Simulation summary

Task: estimate the r²SCAN+rVV10//rev-vdW-DF2 result for SiF$_4$* → SiF$_3$* + F* on a RuSi(110) slab (CsCl type, Ru/Si-terminated) with a preadsorbed F coverage of 12.3 nm⁻² (periodic surface cell of 0.97 square nanometres) (remark: the same calculation in rev-vdW-DF2 missed its lab check on clean surfaces' barriers; the layer has a lower arrangement that the search missed; the surface itself rearranges; counts from the reactant's rearranged layer; may include a further rebuilding of the surface).
Answer: E$_a$,app (from the gas-phase reactant) 1.54 eV

Q: What does HSE06 ΔSCF on r²SCAN geometries give for a Zn atom (neighbours O at 1.93, 1.94 and 2.00 Å; H at 1.69 Å; nearest metal Ga at 2.90 Å; 1.69 Å from the defect) at interstitial H (charge -1; as H on metal; nearest metals Zn at 1.7 Å, Ga at 1.8 Å, Ga at 2.7 Å, Zn at 2.8 Å and Zn at 3.0 Å) in amorphous Ga-Zn oxide (Ga:Zn = 1:2) (remark: not checked against measurements; a learned potential made the glass; usually not the lowest form at this charge; includes a lasting rearrangement of the glass; without the cell's charged background, about 0.2 eV higher per unit of positive charge)?
A: The XPS chemical shift ΔE$_b$ of the Zn 2p level relative to its mean in the defect-free film is 0.00 eV.

Task: estimate the LAK on r²SCAN geometries result for an H atom (of a hydroxyl; nearest O at 0.966 and 2.23 Å; its O has Zn at 2.01 Å (which has 4 O), Ga at 2.01 Å (5 O)) at interstitial H (charge +1; as a hydroxyl; nearest metals Ga at 2.4 Å, Ga at 2.4 Å, Zn at 2.4 Å, Ga at 2.8 Å and Zn at 3.1 Å) in In-Ga-Zn oxide (amorphous, 1:4:1 metal atomic ratio) (remark: such values missed their lab check, which had only other elements; a learned potential made the glass).
Answer: ²H C_Q 0.305 MHz and asymmetry parameter η of the electric field gradient tensor 0.04

Q: What does r2SCAN give for an O atom (bonded to 2 In and 1 Zn; to 3 In and 1 Zn without the defect; 3.37 Å from the defect) at interstitial H (charge +1; as a hydroxyl; nearest metals In at 2.6 Å, In at 2.6 Å, Zn at 2.7 Å, Zn at 2.7 Å and In at 3.0 Å) in amorphous In-Ga-Zn oxide (In:Ga:Zn = 5:1:6) (remark: not checked against measurements; a learned potential made the glass; without the cell's charged background, about 0.2 eV higher per unit of positive charge; with the core hole its sign may differ)?
A: The O 1s binding energy shift in the initial-state approximation, relative to the O mean in the pristine film is -0.10 eV and the O 1s binding energy shift in the initial-state approximation, relative to the same atom without the defect is -0.18 eV.

Task: estimate the rev-vdW-DF2 result for the surface reaction cyclo[CH$_2$CH$_2$CH$_2$CH$_2$CH$_2$]* → cyclo[CH$_2$CH$_2$CH$_2$CH$_2$CH]* + H* over the Si-terminated (210) facet of HfSi (axes b < c < a).
Answer: carbon-hydrogen distance in the activated complex (bond being broken) 1.70 Å, ν$_{imag}$ of the transition state (magnitude, slab frozen) 857 cm^-1, net adsorbate charge at the transition state from Bader analysis -0.61 e and ZPE correction to the forward barrier -0.20 eV

Q: What does RPBE on r²SCAN geometries give for Sn on Si's site in Ni2Si (Pnma) (rich limits set by the pure elements or spontaneous vacancies, ignoring other compounds) (remark: not checked against measurements)?
A: The Sn impurity formation energy in the Ni-rich limit, referenced to bulk Sn is 0.14 eV and the Sn impurity formation energy in the Si-rich limit, referenced to bulk Sn is 1.68 eV.

Task: estimate the LDA result for wurtzite GaN with Sr on 4.17% of the cation sites and Si on 4.17% of the cation sites (stress-free, one quasi-random Ga44Sr2Si2N48 cell, uniform polarization reversal through the layered hexagonal structure) (remark: not checked against measurements).
Answer: ferroelectric switching barrier 475.7 meV per formula unit, energy of the polarization-reversed state with respect to the starting state, for a fixed dopant arrangement 2.5 meV per formula unit and ½ΔP on switching, c-axis component 134.9 μC cm⁻²

Q: What does r2SCAN give for 3C-SiC (F-43m) with Zn on 6.25% of the C sites (3.0×10²¹ cm⁻³) (periodic array of neutral dopants, at the undoped r2SCAN lattice, no spin-orbit coupling) (remark: not checked against measurements; the valence band edge is ill-defined)?
A: The calculated mean energy of the 2nd-lowest spin-minority impurity band within the band gap above the VB edge is 1.83 eV, the calculated onset of the second-lowest minority-spin impurity band within the bandgap above E$_{VBM}$ is 1.51 eV, the calculated upper edge of the second-lowest minority-channel impurity band within the gap, above the valence-band edge is 2.12 eV, the occupation of the second-lowest minority-spin in-gap impurity band is 16 %, the zinc fraction of the 2nd-lowest minority-spin impurity band in the gap is 28 % and the fraction of the second-lowest minority-spin in-gap impurity band localized on the neighbors of Zn is 30 %.